Calculated properties

## the gas-phase protolysis Ti(CH3)2Cp2 + HCOOH → Ti(HCOO)(CH3)2Cp + CpH
ωB97X-D3(BJ) results
length of the first reactant's titanium–carbon bond undergoing reaction: 2.36 Å
BO_Mayer(Ti–C) of the reacting bond in reactant 1: 1.91
Hirshfeld charge q_Ti in reactant 1: 0.34 e
d(H–O) of the reacting bond in the second reactant: 0.97 Å
Mayer bond order in reactant 2 of the H–O bond involved in the reaction: 0.95